Calculated properties

Mg2GeSnO6 [Cc] by AM05 => hole eff. mass (directional harmonic avg.) 4.591 mₑ
strontium hafnium titanium oxide Sr2HfTiO6 [P4/mmm, #123], uniaxial [100] strain of +3%, laterally clamped by DFT (PBE) => hole eff. mass (directional harmonic avg.) 1.278 mₑ
yttrium orthoaluminate [R32, #155] by r2SCAN meta-GGA (remark: doubtful) => hole eff. mass (directional harmonic avg.) 1.701 mₑ
Zr3N2O3 [Cmc2_1, #36] by DFT-LDA => hole eff. mass (directional harmonic avg.) 1.713 mₑ
ScGe2SbS5 [P3m1] by DFT-LDA => hole eff. mass (directional harmonic avg.) 1.092 mₑ, Voigt–Reuss–Hill shear modulus 36.16 GPa, isotropic Young's modulus in the Voigt–Reuss–Hill (VRH) scheme 89.51 GPa, elastic stiffness c11 122.2 GPa, elastic stiffness c12 34.59 GPa
wurtzite CdS [P63mc] by r2SCAN meta-GGA => hole eff. mass (directional harmonic avg.) 0.407 mₑ; vs observed: hole mass 0.8 m_e (density-of-states)
yttrium(III) selenide [Pnma, #62], biaxially strained by +2% in the (001) plane by rev-vdW-DF2 => hole eff. mass (directional harmonic avg.) 0.500 mₑ, strain energy 7.031 meV per atom, mean in-plane normal stress in the tension-positive convention 2.292 GPa
tetragonal zirconium oxysulfide, biaxially strained by +1.5% in the (001) plane by r2SCAN meta-GGA => hole eff. mass (directional harmonic avg.) 0.485 mₑ
Zn2GeSiN4 [Pc, #7] by DFT (PBE) => hole eff. mass (directional harmonic avg.) 1.099 mₑ
Ba3HfTi2O9 [P4mm] by PBEsol+U (remark: doubtful) => hole eff. mass (directional harmonic avg.) 1.163 mₑ
indium gallium aluminum oxide InGaAl2O6 [Cm, #8] by r²SCAN+rVV10 => hole eff. mass (directional harmonic avg.) 4.996 mₑ
cubic SrTiO3 [Pm-3m], -1.5% biaxial strain in the (111) plane by r2SCAN meta-GGA (remark: doubtful) => hole eff. mass (directional harmonic avg.) 1.153 mₑ